{"formula": "Ti2EuSrO5", "sg": "P4/mmm, no. 123", "xc": "PBEsol, at 300 K with vibrations", "volume at 300 K with vibrations by PBEsol [Å³ per atom]": 12.63}